Calculated properties

melt-quenched amorphous TiO$_2$-BaO (molar ratio 51:49)
functional: r²SCAN+rVV10
remark: a learned potential made the glass
harmonic heat capacity at 100 K: 0.212 J g⁻¹ K⁻¹
harmonic heat capacity at 150 K: 0.291 J g⁻¹ K⁻¹
harmonic heat capacity at 200 K: 0.350 J g⁻¹ K⁻¹
harmonic heat capacity at 250 K: 0.393 J g⁻¹ K⁻¹
harmonic heat capacity at 300 K: 0.424 J g⁻¹ K⁻¹
harmonic heat capacity at 400 K: 0.465 J g⁻¹ K⁻¹